F⁻-mediated oxidation of the Si-Si linkage of cluster SiF3-SiH3 (silicon model) by H2O2 in H2O, 3 more H2O in the explicit shell, preassociated etchant at 1 mol/L, alternative to the lowest route, oxidation via several elementary steps by DLPNO-CCSD(T)/CBS//B3LYP-D4 plus ωB97M-V/SMD solvation (remark: this method missed its lab check) → largest free energy barrier at 25 °C measured from the reactants or any preceding minimum 32.5 kJ mol⁻¹
H3PO4-induced splitting of WO2(OH)-OWO2OH (WO3 model cluster) at its W–O bond under aqueous conditions, no further explicit waters, etchant at 1 mol/L, an alternative to the lowest path found, a path on which the metal first binds the new group by ωB97M-V/SMD//B3LYP-D4 (remark: this method missed its lab check; the metal has fewer neighbors than in many solids, so may react far more easily than its film; the metal may hold too few waters; ωB97M-V's barriers on metals are below measured ones; forms with a further bridge, which can be much lower, were left out) → largest free energy barrier at 25 °C measured from the reactants or any preceding minimum 34.2 kJ mol⁻¹
breaking of the Si-N bond of Si(OSiH3)2(NH2)-NHSiH3 by HF together with H3PO4 in water (silicon oxynitride cluster model), with 3 extra waters treated explicitly, 1 mol L⁻¹ preassembled etchant, via an associative path other than the lowest path identified by LC-ωPBE-D3(BJ)/SMD//B3LYP-D4 (remark: this method missed its lab check; a structure keeps a stray imaginary mode; ωB97M-V's Si-N barriers are far below those from measured etch rates) → largest free energy barrier at 25 °C measured from the reactants or any preceding minimum 80.2 kJ mol⁻¹
aqueous-phase scission of the Si-O linkage by HF with H3O⁺ in the Si(OSiH3)2(CH3)-OSiH3 cluster representing a low-κ organosilicate dielectric, with 3 extra water molecules treated explicitly, 1 mol L⁻¹ preassembled etchant, via an associative pathway by ωB97M-V/C-PCM//B3LYP-D4 (remark: this method missed its lab check) → largest free energy barrier at 25 °C measured from the reactants or any preceding minimum 100.0 kJ mol⁻¹, log10 of the Eyring rate constant per bond (s⁻¹) at 25 °C and 1 M preassociated etchant -4.7
Ge–Ge bond-breaking reaction of N(CH3)4⁺/OH⁻ with Ge(GeH3)2(OH)-GeH3, a cluster model for germanium, in water, extra explicit H2O: 3, etchant: 1 mol/L, preassociated, pathway: direct, no adduct by r2SCAN-D4/SMD//B3LYP-D4 (remark: this method missed its lab check; ωB97M-V's barriers for Ge and SiGe are far above those from measured etch rates) → largest free energy barrier at 25 °C measured from the reactants or any preceding minimum 77.2 kJ mol⁻¹, log10 of the Eyring rate constant per bond (s⁻¹) at 25 °C and 1 M preassociated etchant -0.7
aqueous oxidation of the Ge-Si bond of GeH2-Si on an edge of a ten-atom cage cut from silicon and capped with H, as on a (100) face, with Si elsewhere (a cluster model of SiGe) by H2O2, microsolvated by 3 additional H2O, c(etchant) = 1 mol/L, oxidation in multiple steps by r2SCAN-D4/SMD//B3LYP-D4 (remark: this method missed its lab check; ωB97M-V's barriers for Ge and SiGe are far above those from measured etch rates) → largest free energy barrier at 25 °C measured from the reactants or any preceding minimum 91.3 kJ mol⁻¹, log10(k_Eyring/s⁻¹) per bond at 25 °C with 1 mol/L etchant -3.2
NH3-assisted hydrolysis of the Si–O bond in Si(OH)3-OH in water, 1 M etchant, 3 more waters treated explicitly, associative channel by ωB97M-V/SMD//B3LYP-D4 (remark: this method missed its lab check) → largest free energy barrier at 25 °C measured from the reactants or any preceding minimum 59.6 kJ mol⁻¹, log10(k_Eyring/s⁻¹) per bond at 25 °C with 1 mol/L etchant 2.4, log k_2 (Eyring, per bond, k_2 in M⁻¹ s⁻¹, 25 °C, infinite dilution) 2.4
the aqueous cleavage of the Si-Si bond of Si(OH)3-SiF3 (a cluster model of silicon) by OH⁻, 3 further explicit waters, etchant at 1 mol/L, an alternative to the lowest path found, associative path by LC-ωPBE-D3(BJ)/SMD//B3LYP-D4 (remark: this method missed its lab check) → largest free energy barrier at 25 °C measured from the reactants or any preceding minimum 62.2 kJ mol⁻¹
H3PO4-induced splitting of Ge(OH)3-OGe(OH)3 (GeO2 model cluster) at its Ge–O bond under aqueous conditions, associative alternative to the lowest reaction path identified, at 1 M etchant with 6 more explicit waters by r2SCAN-D4/SMD//B3LYP-D4 (remark: this method missed its lab check; rough, as a constrained structure stands in for a saddle) → largest free energy barrier at 25 °C measured from the reactants or any preceding minimum 39.8 kJ mol⁻¹
HF-induced splitting of Si(OH)F2-OSiH3 (SiO2 model cluster) at its Si–O bond under aqueous conditions, no further explicit waters, etchant at 1 mol/L, associative path by DLPNO-CCSD(T)/CBS//B3LYP-D4 plus ωB97M-V/SMD solvation (remark: this method missed its lab check) → largest free energy barrier at 25 °C measured from the reactants or any preceding minimum 107.5 kJ mol⁻¹, log10(k_Eyring/s⁻¹) per bond at 25 °C with 1 mol/L etchant -6.0
the aqueous cleavage of the Si-O bond of Si(CH2NH2)(OH)2-OSiH3 (a cluster model of a low-k film or a silane's monolayer) by F⁻, 3 further explicit waters, etchant at 1 mol/L, an alternative to the lowest path found, associative path by ωB97M-V/C-PCM//B3LYP-D4 (remark: this method missed its lab check) → largest free energy barrier at 25 °C measured from the reactants or any preceding minimum 64.8 kJ mol⁻¹
oxidation of the Si-H bond of SiH-H on an edge of an H-saturated ten-atom Si cage, a cluster model of the (100) silicon face, by H2O2 in aqueous HCl, extra explicit H2O: 3, etchant: 1 M and preassociated, oxidation: single-step by LC-ωPBE-D3(BJ)/SMD//B3LYP-D4 (remark: this method missed its lab check) → largest free energy barrier at 25 °C measured from the reactants or any preceding minimum 160.8 kJ mol⁻¹, log10 of the Eyring rate constant per bond (s⁻¹) at 25 °C and 1 M preassociated etchant -15.4
oxidation of the Si–H bond in the SiGe cluster model SiH2(GeH3)–H by ClO⁻ in water, microsolvated by 3 additional H2O, c(etchant) = 1 mol/L, oxidation in multiple steps by DLPNO-CCSD(T)/CBS//B3LYP-D4 plus ωB97M-V/SMD solvation (remark: this method missed its lab check; only the oxidant's O transfer was searched, and its Cl transfer may be much faster) → largest free energy barrier at 25 °C measured from the reactants or any preceding minimum 81.6 kJ mol⁻¹, log10(k_Eyring/s⁻¹) per bond at 25 °C with 1 mol/L etchant -1.5
O-O-bond-conserving cleavage of the Si-N bond of Si(NHSiH3)2(NH2)-NH2 by anionic HO2⁻ in water (cluster model of silicon nitride), 1 M etchant, 3 more waters treated explicitly, associative channel by PBE0-D3(BJ)/SMD//B3LYP-D4 (remark: this method missed its lab check; ωB97M-V's Si-N barriers are far below those from measured etch rates) → largest free energy barrier at 25 °C measured from the reactants or any preceding minimum 38.5 kJ mol⁻¹, log10(k_Eyring/s⁻¹) per bond at 25 °C with 1 mol/L etchant 6.1
the aqueous cleavage of the Mo-O bond of MoO2(OH)-OMoO2OH (a cluster model of MoO3) by NH3, 3 further explicit waters, etchant at 1 mol/L, a path on which the metal first binds the new group by PBE0-D3(BJ)/SMD//B3LYP-D4 (remark: this method missed its lab check; B3LYP-D4 and ωB97M-V disagree, so the saddle may be misplaced; the metal has fewer neighbors than in many solids, so may react far more easily than its film; the metal may hold too few waters; ωB97M-V's barriers on metals are below measured ones; forms with a further bridge, which can be much lower, were left out) → largest free energy barrier at 25 °C measured from the reactants or any preceding minimum 90.9 kJ mol⁻¹, log10(k_Eyring/s⁻¹) per bond at 25 °C with 1 mol/L etchant -3.1
the aqueous cleavage of the Si-O bond of SiF3-OSi(OH)3 (a cluster model of SiO2) by F⁻, 1 further explicit water, etchant at 1 mol/L, associative path by LC-ωPBE-D3(BJ)/SMD//B3LYP-D4 (remark: this method missed its lab check; with so few waters the barrier may be far off) → largest free energy barrier at 25 °C measured from the reactants or any preceding minimum 68.8 kJ mol⁻¹, log10(k_Eyring/s⁻¹) per bond at 25 °C with 1 mol/L etchant 0.7